Task: estimate the RPBE ΔSCF on r2SCAN+rVV10 geometries result for a surface Ir atom (bonded to O and 9 Ir, and to N of the adsorbate; 1.1 Å below the adsorbate-free surface's top heavy atom; one of 2 alike) beside intact adsorbed NH on p(2×2)-O/Ir(111) (0.25 ML, fcc hollow) (coverage = 0.98/nm2).
Answer: core-level Ir 4f7/2 binding energy (from the Fermi level, calibrated to one measured line) 61.03 eV and core-level Ir 4f7/2 binding-energy shift (relative to the substrate's own line) 0.22 eV